[HSE06] bixbyite In2O3, Sc(In), charge +1, spin 1/2, on the In site with 6 O at a mean 2.19 Å, about C1 symmetry, nucleus: In with 6 O at 2.14 to 2.35 Å, 2.35 Å from the atom with the most spin, mean of 2 alike: e²Qq/h of ¹¹⁵In = 179 MHz, quadrupolar asymmetry parameter ηQ = 0.40, atomic spin population (Voronoi partitioning) = -0.002 electrons, s-orbital spin population in the atom's PAW sphere = -0.002 electrons, Np↑ − Np↓ in the atom's PAW sphere = -0.002 electrons, atomic d spin population ρd (PAW sphere) = 0.001 electrons
[r2SCAN on HSE06 geometries] InGaZnO4 (P2/m), Cr on Ga's site, Ga and Zn ordered in rows, charge 0, spin 3/2, about Cs symmetry, nucleus: In with 6 O at 2.15 to 2.21 Å, 3.63 Å from the atom with the most spin, mean of 2 alike (remark: the sign means little, as η is near 1): e²Qq/h of ¹¹⁵In = 144 MHz